- Ta₂RuCo₅ (space group Cmmm): r2SCAN formation energy -0.08 eV per atom
- LaNi₂BiAs (space group P4/nmm): PBEsol formation energy -0.67 eV per atom
- NbRh₂Al₃ (space group P4/mmm): r2SCAN formation energy -0.89 eV per atom
- Ti₃TaRu₂ (space group P4/mmm): r2SCAN formation energy -0.55 eV per atom
- CaHgO2 (space group P63/mmc): LDA (remark: doubtful: it includes the strain energy of another functional's geometry) formation energy -1.96 eV per atom
- Pt₈Cu₃AgGa₄ (space group Immm): SG4 (remark: doubtful: it includes the strain energy of another functional's geometry) formation energy -0.46 eV per atom
- Ba₂SeTe (space group R3̄m): r2SCAN formation energy -2.24 eV per atom
- Cs₂Au₄AsP (space group Amm2): r2SCAN formation energy -0.48 eV per atom
- IrGa2 (space group P-62m): r²SCAN+SOC (remark: doubtful: it includes the strain energy of another functional's geometry) formation energy -0.37 eV per atom
- CaTiSb₂ (space group R3m): PET-OMat-S (machine-learned potential) formation energy -0.60 eV per atom
- PbSe (space group P6₃/mmc): r2SCAN formation energy -0.63 eV per atom; vs experiment: PbSe (Fm-3m): formation enthalpy = -24.6 kcal/mol (298 K)
- La2Zn3Ga2 (space group C2/m): HSE06 formation energy -0.51 eV per atom
- Zn₃Hg₂Se₂Te₃ (space group Imm2): PBEsol formation energy -0.36 eV per atom
- BaSrCrNbO₆ (space group F4̄3m): PBEsol (remark: not the ground state) formation energy -2.86 eV per atom
- LaRh₄Hg (space group F4̄3m): PBEsol formation energy -0.26 eV per atom
- Hg2Zn3CdS2Se4 (space group P1): PBEsol (remark: doubtful: it relaxed to a cell whose proportions differ from the given one's by over 8%) formation energy -0.52 eV per atom
- GdO₂ (space group C2/m): PBEsol formation energy -2.99 eV per atom
- CuPSe (space group Pnma): WC (remark: doubtful: it includes the strain energy of another functional's geometry) formation energy -0.14 eV per atom
- Ta3MoRh2Co2 (space group Fmm2): r2SCAN formation energy -0.18 eV per atom
- Hg3STe2 (space group Imm2): vdW-DF-cx (remark: doubtful: it includes the strain energy of another functional's geometry) formation energy -0.09 eV per atom
- LiCaBi (space group Pnma): LDA (remark: doubtful: it includes the strain energy of another functional's geometry) formation energy -0.90 eV per atom
- Ba₄Ga (space group I4/m): SCAN+rVV10 (remark: doubtful: it includes the strain energy of another functional's geometry) formation energy -0.20 eV per atom
- ScZrRuCo (space group F4̄3m): HSE06 (remark: doubtful: it includes the strain energy of another functional's geometry) formation energy -0.52 eV per atom
- AgAu₃Hg₄S₄ (space group P1̄): PBEsol formation energy -0.09 eV per atom
- Sc₅CoAg₄ (space group P4/mmm): PBEsol formation energy -0.31 eV per atom
- TiMo₃N₄ (space group P6₃/mmc): r²SCAN+D3(BJ) formation energy -0.87 eV per atom
- CuMoO₄ (space group Cmcm): r2SCAN formation energy -1.61 eV per atom; vs experiment: CuMoO4 (P-1): formation enthalpy = -226.6 kcal/mol, or -1.638 eV/atom
- Nb₂CrFeRu₂ (space group C2/m): PBEsol formation energy -0.13 eV per atom
- TmAu₂ (space group I4/mmm): PBEsol formation energy -0.76 eV per atom
- La4Si3 (space group I-43d): r2SCAN formation energy -0.77 eV per atom
- Mg₂GeO₄ (space group Cmc2₁): MACE-MPA-0 (machine-learned potential) formation energy -2.37 eV per atom
- Hf4NbN5 (space group I4/m): r2SCAN formation energy -1.75 eV per atom